{"formula": "SnGeTe2", "case": "freestanding sheet", "xc": "rev-vdW-DF2", "ionization potential [eV]": 4.65}
{"formula": "BiSbSTe2", "case": "freestanding sheet", "xc": "HSEsol", "ionization potential [eV]": 5.51}
{"formula": "hafnium zirconium sulfide (Hf4ZrS10)", "case": "freestanding sheet, uniaxial strain of +1% in the sheet plane, transverse to the shortest primitive vector", "xc": "DFT (LDA)", "ionization potential [eV]": 6.43}
{"formula": "SnSSe", "case": "freestanding sheet, uniaxial strain of +2.25% in the sheet plane, transverse to the shortest primitive vector", "xc": "DFT (LDA)", "ionization potential [eV]": 6.33}
{"formula": "Ga6Te3Se2S", "case": "sheet, +3% uniaxial strain along a shortest lattice vector", "xc": "DFT-PBE", "remark": "doubtful", "ionization potential [eV]": 5.56}
{"formula": "BiSbTe3", "case": "freestanding sheet, ε_biax = -0.5% in plane", "xc": "PBE0@PBE", "remark": "doubtful: the step to a band edge, which was taken from another method's bands, may not hold here", "ionization potential [eV]": 5.49}
{"formula": "CrOBr", "case": "freestanding sheet", "xc": "DFT-PBE", "ionization potential [eV]": 5.21}
{"formula": "GeSb2Te4", "case": "freestanding sheet", "xc": "DFT (r2SCAN)", "ionization potential [eV]": 5.03}